Calculated properties

LiF (100), reaction Li(DME)* + F* → Li vacancy + LiF(DME)(g) (DME = 1,2-dimethoxyethane) at a top Li atom (originally bonded to 5 F), periodic surface cell, 1.18 nm² in area / HSE06-D3(BJ)//r2SCAN+rVV10 (remark: not checked against measurements) / energy change on desorption of the etch product: 3.80 eV
β-ZrF₄ (100) surface, reaction Zr(OH)* + 3 F* → Zr vacancy + ZrF3(OH)(g) at a top Zr atom (originally bonded to 6 F), periodic surface cell, 1.54 nm² in area / rev-vdW-DF2//r2SCAN+rVV10 (remark: not checked against measurements) / energy change on desorption of the etch product: 2.81 eV
SnF₄ (001), reaction Sn(acnac)3* + F* → Sn vacancy + SnF(acnac)3(g) (acnac = 4-iminopent-2-en-2-olate) at a top Sn atom (originally bonded to 6 F), periodic surface cell, 1.65 nm² in area / RPBE//r2SCAN+rVV10 (remark: not checked against measurements; a state may be metastable) / energy change on desorption of the etch product: 1.29 eV
β-ZrF₄ (1̄11) surface, reaction Zr(OCH3)3* + F* → Zr vacancy + ZrF(OCH3)3(g) at a top Zr atom (originally bonded to 6 F), periodic surface cell, 1.80 nm² in area / rev-vdW-DF2//r2SCAN+rVV10 (remark: not checked against measurements; a state may be metastable) / energy change on desorption of the etch product: 2.53 eV
ZnF₂ (101), reaction Zn* + 2 F* → Zn vacancy + ZnF2(g) at a top Zn atom (originally bonded to 5 F), periodic surface cell, 1.32 nm² in area / HSE06-D3(BJ)//r2SCAN+rVV10 (remark: not checked against measurements) / energy change on desorption of the etch product: 3.49 eV
fluorinated monoclinic ZrO2(-111), with 18.0 F per nm², reaction Zr(acac)2* + 2 F* → Zr vacancy + ZrF2(acac)2(g) at a top Zr atom (originally bonded to 6 F; already out on the surface, 6.4 Å from its lattice site), in a rebuilt form of the surface, 1.33 nm² cell / RPBE//r2SCAN+rVV10 (remark: not checked against measurements; the last uptake includes an O atom's return to its site; the surface has many rebuilt forms, and lower ones may exist; the surface is metastable, as it has a lower form) / energy change on desorption of the etch product: 0.49 eV
(011̄2) GaF₃ at the fivefold site, reaction Ga(Me2amd)3* → Ga vacancy + Ga(Me2amd)3(g) (Me2amd = N,N'-dimethylacetamidinate) at a top Ga atom (originally bonded to 5 F), periodic surface cell, 2.01 nm² in area / RPBE//r2SCAN+rVV10 (remark: not checked against measurements; a state may be metastable) / energy change on desorption of the etch product: -0.18 eV
InF3(01-12), reaction In(acnac)3* → In vacancy + In(acnac)3(g) (acnac = 4-iminopent-2-en-2-olate) at a top In atom (originally bonded to 6 F), 1.17 nm² cell / r2SCAN+rVV10 (remark: not checked against measurements; a state may be metastable; crowded by its periodic images) / energy change on desorption of the etch product: 3.75 eV
LaCl3(10-10), reaction La(Me2amd)* + 2 Cl* → La vacancy + LaCl2(Me2amd)(g) (Me2amd = N,N'-dimethylacetamidinate) at a top La atom (originally bonded to 8 Cl), 1.96 nm² cell / RPBE//r2SCAN+rVV10 (remark: not checked against measurements) / energy change on desorption of the etch product: 1.37 eV
uncovered (110) surface of TiO₂ in the rutile structure, reaction Ti(SCH3)4* + 4 H* (on O) → Ti vacancy holding 4 H + Ti(SCH3)4(g) at a top Ti atom (originally bonded to 5 O), periodic surface cell, 1.15 nm² in area / RPBE//r2SCAN+rVV10 (remark: not checked against measurements; a state may be metastable; sensitive to the slab's thickness) / energy change on desorption of the etch product: 0.10 eV
α-AlF3(01-12) at its fivefold site, reaction Al(DME)* + 3 F* → Al vacancy + AlF3(DME)(g) (DME = 1,2-dimethoxyethane) at a top Al atom (originally bonded to 5 F), 1.92 nm² cell / HSE06-D3(BJ)//r2SCAN+rVV10 (remark: not checked against measurements) / energy change on desorption of the etch product: 6.04 eV
six-coordinated surface site of ScF₃(100), reaction Sc(PMe3)* + 3 F* → Sc vacancy + ScF3(PMe3)(g) at a top Sc atom (originally bonded to 6 F), periodic surface cell, 1.62 nm² in area / RPBE//r2SCAN+rVV10 (remark: not checked against measurements; a state may be metastable; includes a rearrangement of the surface; the vacancy's form may be peculiar to r2SCAN+rVV10) / energy change on desorption of the etch product: 3.59 eV
bare CaO(100), reaction CaCl2(TMEDA)* + 2 H* (on O) → Ca vacancy holding 2 H + CaCl2(TMEDA)(g) (TMEDA = tetramethylethylenediamine) at a top Ca atom (originally bonded to 5 O), 1.37 nm² cell / rev-vdW-DF2//r2SCAN+rVV10 (remark: not checked against measurements; a state may be metastable) / energy change on desorption of the etch product: 2.90 eV
β-PbF2(111), reaction PbI2* → Pb vacancy + PbI2(g) at a top Pb atom (originally bonded to 7 F), 1.35 nm² cell / rev-vdW-DF2//r2SCAN+rVV10 (remark: not checked against measurements; may include a rearrangement of the surface; the vacancy's form may be peculiar to r2SCAN+rVV10) / energy change on desorption of the etch product: 2.63 eV
fluorinated rutile SnO2(110), with 9.3 F per nm², reaction Sn(HCOO)3* + F* → Sn vacancy + SnF(HCOO)3(g) at a top Sn atom (originally bonded to 5 O and 1 F), 1.29 nm² cell / rev-vdW-DF2//r2SCAN+rVV10 (remark: not checked against measurements; a state may be metastable; sensitive to the slab's thickness) / energy change on desorption of the etch product: 3.25 eV
CdF₂ (111), reaction CdBr* + F* → Cd vacancy + CdFBr(g) at a top Cd atom (originally bonded to 7 F), periodic surface cell, 1.50 nm² in area / ωB97M-V//r2SCAN+rVV10 (remark: not checked against measurements) / energy change on desorption of the etch product: 4.60 eV